## Si dangling bond (backed by two Si and one O) near the interface of SiO2 on Si(001) under 1.5% biaxial compression, 0.7 Å into the Si from interface 2, total charge 0, reaction: Si• + H2 → Si-H + H
LC-ωPBE results
remark: one path at one site in one model; the released atom ends up bonded, not free; the same calculation in HSE06 missed its lab check
energy of the reaction-path starting point relative to the neutral dangling bond and H₂ at infinite separation: 0.61 eV
apparent activation energy relative to the separated neutral dangling bond and gas-phase H₂: 1.32 eV
formation energy of the final state from the neutral dangling bond and gas-phase H₂: 0.69 eV

## twofold-coordinated N with a dangling bond (bonded to two Si) near Si₃N₄/GaN interfaces on polar GaN faces, 3.3 Å into the amorphous Si3N4 from interface 1, the Ga face, (0001), of GaN against Si3N4, total charge 0, reaction: N• + H2 → N-H + H
RPBE results
remark: one path at one site in one model; not checked against measurements
energy of the reaction-path starting point relative to the neutral dangling bond and H₂ at infinite separation: 0.82 eV
apparent activation energy relative to the separated neutral dangling bond and gas-phase H₂: 0.98 eV
formation energy of the final state from the neutral dangling bond and gas-phase H₂: 0.49 eV
ΔE_rxn (separated reactants → separated products): 0.15 eV